Calculated properties

| Crystal | Symmetry | Method | Result |
|---|---|---|---|
| PtRh₅ | Amm2 | r²SCAN | N_4d(EF) of Rh in states/(eV·Rh atom) 1.74; N_5d(EF) of Pt in states/(eV·Pt atom) 1.14 |
| AgCr4SnSe8 | F-43m | r²SCAN | electronic DOS at the Fermi energy 0.27 per eV per atom |
| RhHf | Pm3̄m | r²SCAN | absorption cross section per particle volume (C_abs/V) for a small sphere immersed in water, 400 to 700 nm 22 μm²/μm³; absorption cross section per particle volume (C_abs/V) for a small sphere immersed in water, 700 to 1350 nm 5.7 μm²/μm³ |
| Y2C electride | R-3m | r²SCAN+rVV10 | color coordinate L* 65; a* (CIELAB colour) 3; CIE b* 9; CIELAB chroma C* 9 |